DFT results

When PdMnLiSi (F-43m) is calculated with r2SCAN, the formation energy per atom is -0.47 eV atom⁻¹. When ScPtGe (P-6m2) is calculated with r2SCAN, the density ρ is 10.00 g/cm³, the cohesive energy is 5.63 eV atom⁻¹ and the D(EF) is 0.34 per eV per atom. We ran r2SCAN on LiNa2BO3 (P21/m) and found that its volume is 10.7 A^3/atom. When AlSrBO4 (P63) is calculated with r2SCAN, the calculated smallest direct gap is 5.01 eV. When Ca3Ni5O12 (R3) is calculated with r2SCAN (remark: the magnetic order is undecided), the site magnetic moment (max.) is 1.49 μ_B, the magnetic polarization J is 0.11 T and the energy of the lowest non-ferromagnetic order relative to the ferromagnetic state is 0.0 meV per magnetic atom. When MnSO4 (I-42m) (double counting: following, kelvin: 600) is calculated with PBEsol+DMFT at 600 K, the magnetic-ion PDOS normalized to the total DOS at the poorer DMFT gap edge (0 when the gap is absent or determined by a wide band) is 0.0 %. When MoBr3 (Pmmn) is calculated with r2SCAN+D4, the formation energy per atom is -0.78 eV atom⁻¹. When MoBr3 (phase not stated) is measured, the formation enthalpy is -284 kJ/mol (298 K). When KCoF4 (Pnma) is calculated with r2SCAN+U, the formation energy per atom is -2.54 eV atom⁻¹.